Simulation summary

1. wurtzite zinc monoxide, Mg–Si defect pair (Mg_Zn–Si_Zn), charge +2, Cs symmetry, local vibrational mode: the 6th highest of 9 found about its light atoms, mainly a stretch of O-Mg, in a phonon gap: r²SCAN (remark: further local modes may be missing) kinetic energy distribution (KED) fraction for the Si atom in the defect 0.03, angle of the mode eigenvector to the crystallographic c axis at the defect's magnesium atom 55 °
2. Mn-doped 3C-SiC (F-43m) with 3.12% of the C sites substituted (1.5×10²¹ cm⁻³), neutral dopants in periodic images, cell of undoped host at r2SCAN, Cs, no SOC: TASK on r2SCAN geometries (remark: not checked against measurements; another form is close in energy, and other methods may prefer it) majority-channel Mn d-level centroid in the conduction band, E − E_VBM 3.90 eV, lower edge of the majority-spin Mn d band in the conduction band relative to the VBM 3.07 eV, upper band edge of the majority-channel Mn d states in the conduction band relative to the VBM 4.69 eV, filling of the majority-spin Mn d level in the conduction band 0.0 %, manganese share of the majority-spin Mn d band in the conduction band 33 %
3. c-elemental silicon, Au–Mn defect pair (Au_Si–Mnᵢ), charge +1, spin 3/2, about C3v symmetry, nucleus: Si with 4 Si at 2.33 to 2.36 Å, 6.01 Å from the atom with the most spin, mean of 3 alike: DD-PBE0 on HSE06 geometries (remark: may be spin-contaminated; sensitive to the k-mesh; the isotropic part lacks core polarization) ²⁹Si Fermi contact term 2.51 MHz, axial component b of the ²⁹Si hyperfine tensor (A∥ = a + 2b) 0.97 MHz
4. amorphous Ga-Zn oxide (Ga:Zn = 2:1), O atom (bonded to 2 Ga and 1 Zn at 1.84 to 2.07 Å) (the lower in coupling of 2 such), defect-free, quenched sample 5: LAK on r2SCAN geometries (remark: such values missed their lab check; a learned potential made the glass; the sign means little, as η is near 1) ¹⁷O NMR quadrupolar coupling parameter C_Q 4.05 MHz
5. Q³ α-cristobalite SiO₂(101) surface (4.9 SiOH nm⁻²), band of the bend of CH bonded to two C and Ru (the 7th highest in wavenumber of 8 such; one mode per cell) at the reacting site after the step Ru(chd)(CO)3 → Ru(chd)(CO)2* + CO (chd = 1,3-cyclohexadiene), A_cell = 1.6 nm²: rev-vdW-DF2 (remark: not checked against measurements; the product may have lower forms) per-cell infrared absorption intensity for light polarized normal to the surface 0.2 km/mol
6. near-interface oxygen vacancy in a-La₂O₃/a-SiO₂, distance to interface 1 = 2.4 Å, in a-La₂O₃, La coordination number 3: TASK (remark: one site in one model; the glass itself may hold the carrier; not converged with the cell's size; a broken-symmetry spin state; the same calculation in HSE06 missed its lab check) (-1/-2) charge transition level above the VBM of amorphous La₂O₃ 4.31 eV
7. an extra S atom in amorphous Ti35Al15N50, in one cell, at the most stable site, with nearby atoms Al 2.33, Ti 2.46, Ti 2.50, Ti 2.55, Ti 2.57, Ti 2.69 Å away: r²SCAN (remark: a most stable site has a host atom moved to another place, and a lower one may have been missed; a learned potential made the glass) Bader atomic charge q(S) -1.43 e, approximate partial volume of S 13.7 Å3, S-induced change in total cell magnetization -2.05 μB, maximum atomic displacement in the host (occurring for N) 3.29 Å
8. grain-boundary diffusion of B in the Σ9 (114)[1-10] symmetric tilt boundary of bcc Mo: r²SCAN (remark: this method missed its lab check) total activation energy for diffusion along [1-10] 1.91 eV, total activation energy for diffusion along [22-1] 3.57 eV, activation energy in the easiest direction minus the bulk value 0.63 eV, segregation-corrected activation energy difference, Qgb + E_seg − Q_bulk (easiest direction) -2.82 eV
9. (0001) face of beta-Si₃N₄ carrying 6.0 NH₂ sites and 6.0 NH sites per nm², band of the antisymmetric Si-N stretch of N bonded to Hf and two Si (one mode per cell) at the reacting site before the step N-H* + N-HfCl3* → (N)2HfCl2* + HCl (earlier: HfCl4 binds at N-H and loses Cl as HCl), A_cell = 1.5 nm²: r2SCAN+rVV10 average length of the bonds undergoing the stretching vibration 1.704 Å, Cartesian spring constant between the bonded atoms along the internuclear axis 19.1 eV/Å², assigned motion's contribution to the vibrational band 66 %
10. rhombohedral dibismuth triselenide, Co-for-Bi substitution (Co_Bi): r2SCAN+rVV10 QTAIM charge of the Co atom with the defect in the -1 charge state 0.82 e
11. B_Si close to the Si₃N₄–Si(001) interface, depth in Si = 0.7 Å, relative to interface 1: HISS (remark: one site in one model; shallow levels aren't counted; includes a wider rearrangement of the stack) equilibrium trap charge state with EF at Ev of Si 1 e, equilibrium charge state at EF = EC in Si -1 e
12. O vacancy whose neighbors include 2 N in place of 2 O, near the interface of a-HfO₂ on a-In₂O₃, 0.0 Å deep in a-HfO₂, measured from interface 1: r²SCAN (remark: one site in one model; one charge is only metastable; involves a charge at which two N have bonded as N2 or its anion; the defect moves or rebonds away from this site; includes a wider rearrangement of the stack; an unsure charge correction; its depth differs with its charge; the same calculation in HSE06 missed its lab check) (+5/+3) charge transition level above the VBM of amorphous In₂O₃ 1.25 eV